First-principles data

HISS gives Ta5Re3 [P4/mmm] a density of states N(E) averaged over approximately EF ± 0.2 eV of 0.194 states/eV per atom.